First-principles data

| compound | symmetry | system | method | remark | ω_max(Γ) [1/cm] |
|---|---|---|---|---|---|
| cubic CrGe (chromium monogermanide) | P2_13 | +1.5% biaxial strain in the (001) plane, other dimensions held | MACE-MPA-0 (machine-learned potential) | without LO-TO splitting | 239 |